Formula; Symmetry; System; Theory; Result
polar orthorhombic ZrO₂ (space group Pca2₁); -; (001) layer biaxially strained by +1%; r2SCAN+rVV10; "mean Bader charge of Zr 2.69 e; mean Bader charge of O -1.35 e"
polar orthorhombic (Pca21) HfO2 with Zr on 50% of the cation sites; -; stress-free, one quasi-random Hf16Zr16O64 cell; r2SCAN+rVV10; "mean Bader charge of Zr 2.69 e; mean Bader charge of Hf 2.73 e; mean Bader charge of O -1.36 e"
antipolar orthorhombic (Pbca) HfO2 with Zr on 50% of the cation sites, with the dopants filling adjacent cation planes in turn, normal to the polar phase's c axis; -; Hf₁₆Zr₁₆O₆₄ cell at its equilibrium lattice parameters; r2SCAN+rVV10; "mean Bader charge of Zr 2.69 e; mean Bader charge of Hf 2.73 e; mean Bader charge of O -1.36 e"
N-doped tetragonal (P42/nmc) ZrO₂ with N on 3.12% of anion sites and charge-compensating O vacancies on 1.56% of O sites; -; sharing the in-plane lattice of the polar phase's (001) film at 0% biaxial strain, in the orientation where its own energy is lowest, Zr₃₂O₆₁N₂ computational cell; r2SCAN+rVV10; "mean Bader charge of Zr 2.68 e; mean Bader charge of O -1.35 e; mean Bader charge of N -1.74 e"
tetragonal (P42/nmc) ZrO₂ with uncompensated O vacancies on 1.56% of the O sites; -; sharing the in-plane lattice of the polar phase's (111) film at -2% biaxial strain, in the orientation where its own energy is lowest, Zr₃₂O₆₃ computational cell; r2SCAN+rVV10; "mean Bader charge of Zr 2.66 e; mean Bader charge of O -1.35 e"
monoclinic (P21/c) ZrO2 with S on 6.25% of the anion sites; -; Zr₃₂O₆₀S₄ cell at its equilibrium lattice parameters; r2SCAN+rVV10; "mean Bader charge of Zr 2.65 e; mean Bader charge of O -1.34 e; mean Bader charge of S -1.14 e"
zirconium-doped o-HfO₂ (Pbcn), dopant content 75% of cation sites; -; fully relaxed Zr₂₄Hf₈O₆₄ supercell, one special quasi-random structure; r2SCAN+rVV10; "mean Bader charge of Zr 2.70 e; mean Bader charge of Hf 2.74 e; mean Bader charge of O -1.36 e"
tetragonal (P42/nmc) ZrO2 with uncompensated vacancies on 3.12% of the O sites; -; clamped to the polar phase's (111) plane at 0% biaxial strain, in its own lowest orientation, Zr32O62 cell; r2SCAN+rVV10; "mean Bader charge of Zr 2.62 e; mean Bader charge of O -1.35 e"
zirconium mononitride; Fm-3m; -; r²SCAN; "mean Bader charge of Zr 1.98 e; mean Bader charge of N -1.98 e"